DFT results

## rhombohedral C12H12CrO6 (space group R3, No. 146), at 1 GPa
HSE06+D3(BJ) results
remark: doubtful: the result may have an error that comes from the set-up or the analysis
m_e*: 4.31 m₀

## orthorhombic ordered Cs1.5Rb0.5Se (space group Fmmm, No. 69)
DFT (r2SCAN) results
m_e*: 0.34 m₀

## rhombohedral lanthanum aluminate, applied [0001]–[11-20] shear of +4.5%
vdW-DF2 results
m_e*: 0.71 m₀

## orthorhombic SnCl3Br (space group Pmn2_1, No. 31), at 2 GPa
rev-vdW-DF2 results
m_e*: 0.57 m₀

## In3Al2P3As2 (space group R3m)
DFT (PBEsol) results
m_e*: 0.07 m₀

## LaMoN3 (space group P21/m), +2% biaxial strain in the (001) plane
DFT (r2SCAN) results
m_e*: 1.33 m₀

## monoclinic Ir2SbAsS2 (space group P2_1, No. 4)
DFT (PBEsol) results
m_e*: 0.59 m₀

## SrZnSSe (space group R3m)
hybrid DFT (HSE06) results
m_e*: 0.18 m₀

## Ba2Al2O5 (space group P4/mmm)
hybrid DFT (HSE06) results
m_e*: 0.66 m₀

## trigonal Ba2SrSb2 (space group P-3m1, No. 164)
DFT (PBEsol) results
m_e*: 0.18 m₀

## tetragonal BaPbAg2Te2F2 (space group P4mm, No. 99)
mTASK results
m_e*: 0.84 m₀

## C20H10Br8O4 (space group P-1)
rVV10 results
remark: doubtful
m_e*: 2.19 m₀

## monoclinic Pb3ZnSSe3 (space group Cm, No. 8)
HISS results
m_e*: 0.38 m₀

## triclinic C10H18Br2N4S2Sn (space group P-1, No. 2), +2.4% uniaxial deformation along [010], cell otherwise fixed
r2SCAN+rVV10 results
remark: doubtful: the cells may differ in a second way, such as a distortion that only some of them made, so their differences needn't come from the stated change
m_e*: 2.52 m₀

## tetragonal Cu2HgTiS4 (space group I-42m, No. 121)
WC results
m_e*: 0.67 m₀

## tetragonal SrPbSn2O6 (space group I-42m, No. 121)
DFT (r2SCAN) results
m_e*: 0.39 m₀

## SnSe (space group I4/m)
DFT (PBEsol) results
m_e*: 0.42 m₀

## orthorhombic MgNiO2 (space group Pmmm, No. 47)
hybrid DFT (HSE06) results
m_e*: 1.08 m₀

## Cs8SeSTe2 (space group P2/m), on the lattice of Rb8SeSTe2
r2SCAN+rVV10 results
m_e*: 0.33 m₀

## N-niobium pentoxide (space group C2/m, No. 12)
HISS results
m_e*: 0.67 m₀
measured: Nb2O5 (α): electron mass 4 m_e (oxygen-deficient, n-type, Seebeck effect)

## InAlAs2 (space group P3m1)
DFT (r2SCAN) results
m_e*: 0.08 m₀

## SnO (space group Cmce), at 4 GPa
mBEEF results
m_e*: 0.26 m₀

## trigonal ordered In0.5Sc0.5N (space group P-3m1, No. 164)
DFT (r2SCAN) results
m_e*: 0.19 m₀

## triclinic Hg3GeO4 (space group P1, No. 1), (100) in-plane biaxial strain of +1.5%, no out-of-plane cell relaxation
r2SCAN+D3(BJ) results
m_e*: 0.58 m₀